r²SCAN predicts that PbLiCl$_{3}$ [Pm] has a mean bond length between the Li site and its 5 nearest neighbours of 2.547 Å.